First-principles data

formula & case & method & remark & E_vac(with adsorbate) − E_vac(without adsorbate) [eV] \\
\hline
(0001) face of beta-Si₃N₄ bearing 6.0 NH₂ and 6.0 NH species per square nanometre & intact adsorbed MgCp2, surface coverage 0.67 nm⁻² & r2SCAN on r2SCAN+rVV10 geometries & partly dissociated, with a bond stretched by over 18% & 0.95 \\
surface of dried amorphous SiO₂, with exposed Si atoms under strain and 1.4 free OH per square nanometre & intact adsorbed SiMe3(NMe2), surface coverage 0.69 nm⁻² & r2SCAN on r2SCAN+rVV10 geometries & one small patch, and a learned potential made the glass; the surface is metastable, as it has a lower form & -1.20 \\
bare InP(110) & reacted GaMe3 (split into C2H6Ga (on P) and CH3 (on In)), coverage 0.68 per nm² & r2SCAN on r2SCAN+rVV10 geometries & other products may be lower & -0.35 \\
F-capped Si(111) with F bonded 1:1 to the top-layer Si atoms & reacted HfCl4 (split into Cl3FHf (with F from the slab, on F) and Cl (on Si)), surface coverage 0.87 nm⁻² & r2SCAN on r2SCAN+rVV10 geometries & an idealized termination; other products may be lower & -0.06 \\
amorphous Al2O3 with 7.2 OH per nm² & intact adsorbed SnCl4, coverage 0.90 per nm² & r2SCAN on r2SCAN+rVV10 geometries & one small patch, and a learned potential made the glass; the surface is metastable, as it has a lower form & 1.04 \\
bare a-InGaZnO₄ surface & intact adsorbed SiH2Cl2, surface coverage 0.86 nm⁻² & r2SCAN on r2SCAN+rVV10 geometries & one small patch, and a learned potential made the glass; at best metastable, as a reacted form is lower & -0.80 \\
adsorbate-free hexagonal La₂O₃(0001) & adsorbed product of the step MoO2Cl2 → MoO2Cl* + Cl*, surface coverage 0.83 nm⁻² & r2SCAN on r2SCAN+rVV10 geometries & the product may have lower forms & 1.60 \\
AlN(0001) with 75% NH₂ and 25% NH₃ on the top-layer Al sites & reacted hexafluorobutadiene (split into C4HF5 (with H from the slab, on N) and F (with no bond to the surface)), surface coverage 1.00 nm⁻² & r2SCAN on r2SCAN+rVV10 geometries & the slab has an unscreened polarization field; other products may be lower & 1.80 \\
pristine monoclinic HfO₂(1̄11) & intact adsorbed aniline, surface coverage 0.76 nm⁻² & r2SCAN on r2SCAN+rVV10 geometries & - & -0.69 \\
hydroxylated wurtzite ZnO(0001), with 5.6 bridging OH per nm² & adsorbed product of the step OH* + aniline → NHPh* + H2O, coverage 0.92 per nm² & r2SCAN on r2SCAN+rVV10 geometries & the slab has an unscreened polarization field; the product may have lower forms & 1.00 \\
bare MgO(100) surface & intact adsorbed AlMe3, surface coverage 0.71 nm⁻² & r2SCAN on r2SCAN+rVV10 geometries & - & 0.48 \\
4H-SiC(0001), with one OH on each top Si atom & adsorbed product of the step O-H* + HfCl4 → O-HfCl3* + HCl, coverage 1.02 per nm² & r2SCAN on r2SCAN+rVV10 geometries & an idealized termination; the product may have lower forms & 1.32 \\